Simulation summary

crystal, symmetry, system, method, remark, result
monoclinic Al2TeS2, "Cc, #9", -, r²SCAN, -, average electronic part of the relative permittivity 5.774; long-wavelength index of refraction (isotropic average) 2.403
hexagonal HfZrTiN3, "P-6m2, #187", -, PET-MAD-S 1.6 (machine-learned potential), without LO-TO splitting, maximum zone-center phonon frequency (no LO-TO splitting) 669 cm⁻¹
orthorhombic TiMoCN, "Pmm2, #25", -, r²SCAN, -, ρ(300 K) 51.6 μΩ-cm
cubic WO2 (tungsten dioxide), "Fm-3m, #225", -, HSE, without LO-TO splitting, maximum zone-center phonon frequency (no LO-TO splitting) 519 cm⁻¹
rhombohedral NaCd2InBr6, "R3, #146", -, GGA-PBEsol, -, harmonic average of the effective mass of holes over crystal directions 1.981 m0; VRH shear modulus G 6.71 GPa; VRH Young's modulus 18.65 GPa; elastic modulus C11 39.87 GPa; elastic modulus C12 28.21 GPa; elastic modulus C13 22.16 GPa
Pd2AgSn2, P-3m1, -, PET-OMAD-S (machine-learned potential), -, cell volume per atom 19.2 Å³ per atom
tetragonal NbAg2Au, "I4/mmm, #139", -, MACE-MPA-0 (machine-learned potential), doubtful: it relaxed to a cell whose proportions differ from the given one's by over 8%, VRH shear modulus G 37.66 GPa; VRH Young's modulus 102.9 GPa; elastic modulus C11 164.4 GPa; elastic modulus C12 123.8 GPa; elastic modulus C13 113.3 GPa; elastic modulus C33 136.5 GPa
monoclinic CuAl2Se3I, "Cm, #8", at 2 GPa, GGA-PBEsol, doubtful, low-frequency dielectric constant 8.9
tetragonal Ca2IrH5, "I4mm, #107", -, GGA-PBEsol, doubtful, average electronic part of the relative permittivity 7.181; long-wavelength index of refraction (isotropic average) 2.680
rhombohedral Ni2Ag3, "R-3m, #166", -, HISS, -, calculated bandgap energy 0.00 eV
monoclinic BiAlTe3, "P2_1/m, #11", -, GGA-PBEsol, -, lowest optical phonon frequency at Γ (imaginary shown as negative) 22.12 cm⁻¹
alpha-silver gallium oxide, -, -, GGA-PBEsol, -, formation energy per atom -1.30 eV per atom